La3Ir8In (R3m); r²SCAN; lattice constant a: 5.407 Å; lattice constant c: 26.51 Å